Task: estimate the DFT-PBE result for rhombohedral Ge1 Mg1 O2 (space group #166).
Answer: directionally averaged hole effective mass (harmonic mean) 0.502 m_0

Q: What does DFT (LDA) give for cubic BAs (space group F-43m) (+1.5% biaxial strain in the (001) plane)?
A: The directionally averaged hole effective mass (harmonic mean) is 0.230 m_0, the strain-induced change in total energy is 5.845 meV/atom and the mean biaxial stress (tension positive) is 4.607 GPa.

Task: estimate the DFT-r2SCAN result for ZnO (space group F-43m) (-2.4% uniaxial strain along [110]).
Answer: directionally averaged hole effective mass (harmonic mean) 0.508 m_0, strain-induced change in total energy 2.548 meV/atom and σ (uniaxial, tension positive) -2.946 GPa
When unstrained ZnO (wurtzite, P63mc) is measured, the hole mass is 0.59 m_e (single value).

Task: estimate the WC result for zircon-type hafnium silicate (P = 3 GPa) (remark: doubtful).
Answer: directionally averaged hole effective mass (harmonic mean) 2.198 m_0

Task: estimate the DFT-PBEsol result for rhombohedral InAlO3 (indium aluminum oxide) (space group #160) (remark: doubtful).
Answer: directionally averaged hole effective mass (harmonic mean) 1.458 m_0

Task: estimate the mBJ result for β-cristobalite silica (space group #122) (remark: doubtful).
Answer: directionally averaged hole effective mass (harmonic mean) 3.849 m_0

Task: estimate the rev-vdW-DF2 result for tetragonal ZnIn2Se4 (zinc indium selenide) (space group #82).
Answer: directionally averaged hole effective mass (harmonic mean) 0.214 m_0

Q: What does DFT (LDA) give for zincblende silicon carbide (P = 9 GPa)?
A: The directionally averaged hole effective mass (harmonic mean) is 0.500 m_0.
When SiC (3C, F-43m) at ambient pressure is measured, the hole mass is 0.45 m_e.

Q: What does optB86b-vdW give for rocksalt strontium selenide (-0.75% strain applied along the [001] axis)?
A: The directionally averaged hole effective mass (harmonic mean) is 0.418 m_0, the strain-induced change in total energy is 0.616 meV/atom and the σ (uniaxial, tension positive) is -0.823 GPa.

Q: What does WC give for tetragonal ordered Ga0.5Al0.5P (space group #115) ((001)-plane biaxial strain: +2%, cell clamped out of plane)?
A: The directionally averaged hole effective mass (harmonic mean) is 0.283 m_0, the strain-induced change in total energy is 9.390 meV/atom and the mean biaxial stress (tension positive) is 3.498 GPa.

Q: What does DFT-PBEsol give for InAl3As4 (space group P-43m)?
A: The directionally averaged hole effective mass (harmonic mean) is 0.209 m_0.

Task: estimate the GFN1-xTB (tight binding) result for c-boron nitride ((110)-plane biaxial strain: +3%, cell clamped out of plane).
Answer: directionally averaged hole effective mass (harmonic mean) 0.789 m_0, strain-induced change in total energy 32.15 meV/atom and mean biaxial stress (tension positive) 27.31 GPa

Task: estimate the DFT-PBE result for antifluorite Rb2S (space group Fm-3m) (+2.25% uniaxial strain along [001]) (remark: doubtful).
Answer: directionally averaged hole effective mass (harmonic mean) 2.681 m_0

Q: What does DFT-r2SCAN give for tetragonal HgZn2Te3 (mercury zinc telluride) (space group #119)?
A: The directionally averaged hole effective mass (harmonic mean) is 0.161 m_0.

Task: estimate the DFT-PBE result for CaBr2 (space group Pnnm) (on the lattice of CaCl2).
Answer: directionally averaged hole effective mass (harmonic mean) 0.905 m_0

Q: What does DFT-PBEsol give for GaBP2 (space group P3m1) (+1.2% biaxial strain in the (0001) plane)?
A: The directionally averaged hole effective mass (harmonic mean) is 0.317 m_0, the strain-induced change in total energy is 3.462 meV/atom and the mean biaxial stress (tension positive) is 2.962 GPa.